HSE06 on r2SCAN geometries predicts that a Ga atom (bonded to 5 O at 1.87 to 1.99 Å) in non-crystalline In–Ga–Zn oxide with [In]:[Ga]:[Zn] = 3:2:1 (defect-free quenched configuration #8) (remark: such values missed their lab check; a learned potential made the glass) has a ⁷¹Ga quadrupole coupling C_Q (eQV_zz/h) of -14.3 MHz.
HSE06 on r2SCAN geometries predicts that a Ga atom (neighbours O at 1.85, 1.87, 2.03 and 2.08 Å; H at 1.80 Å; nearest metal In at 3.20 Å; 1.8 Å from the defect) at an O vacancy holding one H (charge -1; as H on metal; the missing O was bonded to 2 In and 1 Ga; nearest metals Ga at 1.9 Å, In at 2.2 Å, In at 2.3 Å, In at 3.0 Å and In at 3.6 Å) in amorphous In-Ga-O with In:Ga = 2:1 (remark: such values missed their lab check; a learned potential made the glass; it may ionize in a larger cell; metals trap two of the electrons, and in HSE06 such forms are almost never as stable as charge +1; includes a lasting rearrangement of the glass) has a ⁷¹Ga quadrupole coupling C_Q (eQV_zz/h) of -13.3 MHz and an electric field gradient asymmetry parameter of 0.79.
DFT-r2SCAN predicts that a Ga atom (bonded to 5 O; 3.31 Å from the defect) at interstitial H (charge -1; as H on metal; nearest metals Zn at 1.7 Å, Ga at 2.0 Å, In at 2.2 Å, In at 2.3 Å and Zn at 2.9 Å) in non-crystalline In–Ga–Zn oxide with [In]:[Ga]:[Zn] = 2:3:1 (remark: such values missed their lab check; a learned potential made the glass; usually not the lowest form at this charge) has a ⁷¹Ga quadrupole coupling C_Q (eQV_zz/h) of -11.8 MHz and an electric field gradient asymmetry parameter of 0.75.
HSE06 on r2SCAN geometries gives a Ga atom (with a share of the trapped electrons; neighbours O at 1.90, 1.91 and 1.96 Å; nearest metal Zn at 2.47 Å; 1.47 Å from the defect) at an O vacancy holding one H (charge -1; as H on metal; the missing O was bonded to 1 In, 1 Ga and 1 Zn; nearest metals Ga at 1.5 Å, Zn at 1.7 Å, In at 2.3 Å, Zn at 3.0 Å and Zn at 3.3 Å) in a-InGaZnO$_{4}$ (low density, 5.24 g/cc) (remark: such values missed their lab check; a learned potential made the glass; it may ionize in a larger cell; metals trap two of the electrons, and in HSE06 such forms are almost never as stable as charge +1; the sign means little, as η is near 1) a ⁷¹Ga quadrupole coupling C_Q (eQV_zz/h) of 27.2 MHz and an electric field gradient asymmetry parameter of 0.98.
HSE06 on r2SCAN geometries predicts that a Ga atom (bonded to 5 O; 2.63 Å from the defect) at interstitial H (charge +1; as a hydroxyl; nearest metals Ga at 2.3 Å, Zn at 2.3 Å, Ga at 2.6 Å, Ga at 2.7 Å and Ga at 2.8 Å) in amorphous Ga-Zn oxide (Ga:Zn = 5:1) (remark: such values missed their lab check; a learned potential made the glass; includes a lasting rearrangement of the glass) has a ⁷¹Ga quadrupole coupling C_Q (eQV_zz/h) of -26.0 MHz.
LAK on r2SCAN geometries predicts that a Ga atom (neighbours O at 1.84, 1.88, 1.95 and 1.97 Å; H at 1.80 Å; nearest metal Ga at 2.76 Å; 1.8 Å from the defect) at interstitial H (charge -1; as H on metal; nearest metals Ga at 1.8 Å, In at 2.0 Å, In at 2.1 Å, Ga at 3.0 Å and Ga at 3.6 Å) in amorphous In-Ga-O with In:Ga = 1:2 (remark: such values missed their lab check; a learned potential made the glass; usually not the lowest form at this charge) has a ⁷¹Ga quadrupole coupling C_Q (eQV_zz/h) of -18.2 MHz and an electric field gradient asymmetry parameter of 0.41.
DFT-r2SCAN predicts that a Ga atom (with a share of the trapped electrons; neighbours O at 1.83, 1.86 and 1.96 Å; nearest metal In at 2.62 Å; 3.91 Å from the defect) at interstitial H (charge -1; as a hydroxyl; nearest metals Zn at 2.4 Å, Ga at 2.4 Å, Ga at 2.4 Å, Ga at 2.5 Å and Ga at 2.7 Å) in amorphous In-Ga-Zn oxide (In:Ga:Zn = 1:4:1) (remark: such values missed their lab check; a learned potential made the glass; metals trap two of the electrons, and in HSE06 such forms are almost never as stable as charge +1; includes a lasting rearrangement of the glass) has a ⁷¹Ga quadrupole coupling C_Q (eQV_zz/h) of 21.4 MHz and an electric field gradient asymmetry parameter of 0.58.
HSE06 on r2SCAN geometries gives a Ga atom (neighbours O at 1.85, 1.92, 1.93, 1.93 and 2.07 Å; nearest metal Ga at 2.88 Å; 2.37 Å from the defect) at interstitial H (charge +1; as a hydroxyl; nearest metals Zn at 2.4 Å, Ga at 2.4 Å, Ga at 2.5 Å, Zn at 2.6 Å and Ga at 2.7 Å) in amorphous Ga-Zn-O with Ga:Zn = 2:1 (remark: such values missed their lab check; a learned potential made the glass) a ⁷¹Ga quadrupole coupling C_Q (eQV_zz/h) of -10.8 MHz and an electric field gradient asymmetry parameter of 0.80.